Calculated properties

With r²SCAN+rVV10, we obtain for monoclinic Hf1 Nb1 Se1 Te3 (Pm, No. 6) a formation energy of -0.8 eV per atom.